{"compound": "amorphous SiO2 with a surface OH density of 4.1 nm⁻²", "system": "gain peak (mostly the bend of CH bonded to two C) in the infrared difference spectrum (after less before, reacting groups only, field normal to the surface, 20 cm-1 line width) of the step O-H* + SiPh(OMe)3 → O-SiPh(OMe)2* + MeOH, A_cell = 1.5 nm²", "method": "r2SCAN+rVV10", "remark": "not checked against measurements; one small patch, and a learned potential made the glass; the product may have lower forms", "ΔIIR gained per cell (equal-height single line) [km/mol]": 1.6}
{"compound": "cleavage of fluorine from surface-bound TiF2, with TiF and F both staying adsorbed, on C54-TiSi2(111) terminated by silicon", "method": "harmonic transition-state theory on RPBE//rev-vdW-DF2", "lg(k_fwd/s⁻¹) at 200 °C": 8.5, "lg(k_fwd/s⁻¹) at 300 °C": 9.2, "lg(k_fwd/s⁻¹) at 400 °C": 9.6, "log10 kb (s⁻¹ per site, unit coverages) at 300 °C": 9.2}
{"compound": "CH3F(ads) → CH3(ads) + F(ads) on Al-terminated Al3Ta(110)", "method": "optB88-vdW//rev-vdW-DF2", "remark": "not checked against measurements", "reaction energy relative to isolated adsorbed species, without coadsorbate interactions [eV]": -2.29}
{"compound": "B4 zinc monoxide", "system": "pair made of substitutional Li on the Zn site and substitutional N on the O site (Li_Zn–N_O), charge -1, C3v symmetry, local vibrational mode: the highest of 4, 2-fold degenerate", "method": "HSE06 at r2SCAN's lattice", "remark": "its lab check passed, but had no case like this", "harmonic frequency [cm-1]": 631}